Within DFT (PBEsol), B$_4$N$_3$P [#156] is found to have an average DOS within approximately ±0.2 eV of the Fermi level of 0.078 states/eV per atom. FeCoPtNi [#47] (+1.6% uniaxial strain along [001]) was studied in DFT (PBEsol), where its average DOS within approximately ±0.2 eV of the Fermi level equals 0.720 states/eV per atom, its degree of spin polarisation around E$_F$ equals -45.97 %, its max. atomic spin moment m$_s$ equals 2.888 μB and its strain energy per atom equals 2.041 meV per atom. antiperovskite Sc3InN [Pm-3m] was studied in DFT (LDA), where its average DOS within approximately ±0.2 eV of the Fermi level equals 0.438 states/eV per atom. TaNb$_2$C$_3$ [#71] (+1.5% biaxial strain in the (001) plane, other dimensions held) was studied in DFT (PBEsol), where its average DOS within approximately ±0.2 eV of the Fermi level equals 0.344 states/eV per atom, its strain energy per atom equals 12.27 meV per atom and its average of the two in-plane principal stresses (tension taken as positive) equals 11.20 GPa.